reaction MoCp(CO)2(NO)(g) + 17/18 O3(g) → Mo(s) + 5/6 CpH(g) + 2 CO2(g) + 5/6 CO(g) + NO(g)
functional: CCSD(T) with measured sublimation enthalpies
ΔH_298K for the reaction: -6.22 eV

reaction Rh(hfac)(CO)2(g) + 7/2 N2O(g) → Rh(s) + 5/2 CF2O(g) + 1/2 CO2(g) + 4 CO(g) + 7/2 N2(g) + HF(g), hfac: hexafluoroacetylacetonate
functional: ωB97M-V with measured sublimation enthalpies
remark: this method missed its lab check
ΔH_298K for the reaction: -9.17 eV

the reaction Ir(CH2CHCH2)3(g) + 9/2 N2H4(g) → Ir(s) + 9 HCN(g) + 12 H2(g)
functional: CCSD(T) with measured sublimation enthalpies
ΔH_298K for the reaction: 5.34 eV

reaction Ru(C6H6)(chd)(g) + 31 O3(g) → Ru(s) + 12 CO2(g) + 31 O2(g) + 7 H2O(g), chd: 1,3-cyclohexadiene
functional: CCSD(T) with measured sublimation enthalpies
ΔH_298K for the reaction: -115.51 eV

TiBr4(g) + 6 SiH4(g) → TiSi2(s) + 4 SiH3Br(g) + 6 H2(g)
functional: ωB97M-V with measured sublimation enthalpies and rev-vdW-DF2's formation energy of the solid
remark: this method missed its lab check
ΔH_298K for the reaction: -1.31 eV

reaction MoCl5(g) + 2 SiCl4(g) + 13/2 H2(g) → MoSi2(s) + 13 HCl(g)
functional: ωB97M-V with measured sublimation enthalpies and rev-vdW-DF2's formation energy of the solid
remark: this method missed its lab check
ΔH_298K for the reaction: 3.57 eV

the reaction NbCl5(g) + 13/4 SiH4(g) → NbSi2(s) + 5/4 SiCl4(g) + 13/2 H2(g)
functional: ωB97M(2) with measured sublimation enthalpies and rev-vdW-DF2's formation energy of the solid
remark: the same calculation in ωB97M-V missed its lab check
ΔH_298K for the reaction: -3.38 eV

reaction Al(C2H5)3(g) + Co(CO)3(NO)(g) → CoAl(s) + 3 C2H4(g) + 3 CO(g) + 3/2 H2(g) + NO(g)
functional: ωB97M-V with measured sublimation enthalpies and rev-vdW-DF2's formation energy of the solid
remark: this method missed its lab check
ΔH_298K for the reaction: 1.83 eV